First-principles data

Crystal & Symmetry & Case & Functional & Remark & Result \\
\hline
low-density a-InGaZnO4 (ρ = 4.75 g/cm³) & - & O atom (bonded to 2 Ga and 1 Zn at 1.82 to 1.94 Å) (the lower in coupling of 2 such), no defects, quench #6 & r2SCAN with semicore states & such values missed their lab check; a learned potential made the glass & C_Q(¹⁷O) 5.27 MHz \\
magnesium oxide MgO & - & Mn substituting for Mg (MnMg), charge state +2, 3 unpaired electrons, free-carrier scattering neglected, defect concentration 1 × 10²⁰ cm⁻³ & r2SCAN + T-matrix and Boltzmann transport & this method missed its lab check on dopants that give free carriers; leaves out scattering by the defect's spin or reorientation & κ_lat at 300 K with the defects modeled as pure mass disorder 47.0 W/mK \\
beta-Si3N4 (10-10) (clean surface) & - & Cl atom (in Cl2Hf; bonded to Hf, and to Si of the surface) of reacted HfCl4 (split into Cl2Hf (on N and Si) and 2 × Cl (on Si)), θ = 0.76 nm⁻² & r2SCAN+rVV10 & other products may be lower & interatomic distance between bonded Cl and Hf atoms 2.73 angstrom; chlorine–silicon bond distance to the surface 2.21 angstrom; height z (z = 0 at the top heavy atom of the adsorbate-free surface) 2.4 angstrom \\
H-passivated AlN(0001), except at the reaction site & - & reaction GaCH3(g) + NH2* → NH(GaH(CH3))* (insertion in a surface bond) at a surface Al atom, 75% H coverage of the top-layer atoms, H bonded to a neighbouring Al, lateral cell area 1.00 nm² & HSE06-D3(BJ)//r2SCAN+rVV10 & not checked against measurements; a higher saddle may lie on the way; an electron probably moves on adsorption; the surface has already gained unpaired spins; the surface rearranged as it relaxed & energy barrier measured from the adsorbed state 1.10 eV \\
H at the Cu/TaN coincidence phase boundary, (111) plane of Cu against the N-terminated (0001) plane of WC-type TaN & - & 1 solute per 0.66 nm², 4:3 surface unit cell match, twist angle 30°, TaN strain -0.6% and -0.6% & r2SCAN & this method missed its lab check; an idealized interface, with no sites tried inside the TaN; the fracture surfaces are metastable & Rice-Wang embrittlement energy per solute atom, signed negative for embrittlers and positive for cohesion enhancers, solute ending up on the Cu fracture surface -0.83 eV; solute-induced change in work of separation, with the solute on the Cu side after fracture -0.20 J m⁻² \\
methylated amorphous SiO2 (a model of SiOCH), with 2.8 Si-CH3 and 1.4 OH per nm² & - & reaction AlH3(NMe3) → AlH3* + NMe3 (AlH3(NMe3) = trihydrido(trimethylamine)aluminium), 1.45 nm² cell, gas at 10 Pa & transition-state theory on optB88-vdW//r2SCAN+rVV10 & r2SCAN+rVV10 missed its lab check on sticking probabilities; one patch of a glass that a learned potential made; the saddle may be that of another motion; the slab may have a lower form; with estimated vibrations & log10 of the surface reaction rate constant relative to the adsorbed state, k in s⁻¹, T = 250 °C 3.5 \\
zinc-blende Si0.5Ge0.5 & - & Ge-site vacancy (VGe), an ordered alloy, charge -3, spin 1/2, about C2v symmetry, nucleus: Ge with 4 Si at 2.40 to 2.47 Å, 2.47 Å from the atom with the most spin, mean of 4 alike & HSE06 & a lower, rearranged state exists; the state is in doubt & ∫(ρ↑ − ρ↓) dV over the atom's Voronoi cell 0.013 electrons; p contribution to the site's PAW-sphere spin magnetisation 0.002 electrons; d contribution to the site's PAW-sphere spin magnetisation 0.002 electrons \\
the reaction CCHCHCHCHC* → CHCHCHC* + CHC* on Si-terminated Mo3Si(110) & - & - & rev-vdW-DF2 & - & carbon–carbon distance in the transition structure (bond being broken) 2.51 angstrom; magnitude of the imaginary frequency at the transition state in the rigid-slab approximation 216 cm⁻¹; transition-state net Bader charge of the adsorbate -2.92 e; ZPE correction to Ea,fwd -0.10 eV \\
AB-type thermal ALD of IrSi (A = IrCl(CO)3, B = SiH4) on Si-terminated IrSi(011) (cell axes b < a < c) & - & doses: 10 Pa for 2 s then 100 Pa for 10 s, with 5 s purges & a mean-field microkinetic model on RPBE//rev-vdW-DF2 (worse than guessing on published processes) & this model missed its lab check; growth from the precursor alone may be false; the model has no sink for the precursor's carbon, so any that stays limits growth; some by-products' volatility is assumed; self-limited growth, off the film's composition & net Ir GPC at 300 °C 5.0 atoms/nm²; net Si GPC at 300 °C 8.1 atoms/nm² \\
2H-WSe2 & P63/mmc & N substituting for Se neighboring Ta substituting for W (NSe–TaW), 2H, expt. lattice constants, q = -1, Cs defect symmetry & HSE06 & - & mean separation of the defect's nitrogen atom from 2 neighbouring tungsten atoms 1.998 angstrom \\
gas-phase dissociation nacnac → CH3NCCHC(CH3)NCH3 + CH3 & - & parent molecule: the neutral radical of the N,N'-dimethyl-2,4-pentanediiminato ligand & ωB97M-V//ωB97X-D3(BJ) & not checked against measurements & ΔE_diss(0 K) 1.72 eV \\
interstitial oxygen in amorphous indium gallium zinc oxide (In:Ga:Zn = 2:1:1) & - & at a site where it rests at charge 0 as a peroxide ion, with O bonded to Zn at 2.06 Å, In at 2.18 Å, In at 2.40 Å, and O bonded to In at 2.16 Å, In at 2.19 Å, Zn at 2.28 Å & HSE06 & a learned potential made the glass; not checked against measurements, and a related check on crystals missed; a single hole may be bound too weakly; one site in one model & (0/-1) acceptor level below the conduction band 0.49 eV; (-1/-2) double acceptor level below the conduction band 1.10 eV; (0/-1) acceptor level above the valence band 1.63 eV; (-1/-2) double acceptor level above the valence band 1.02 eV \\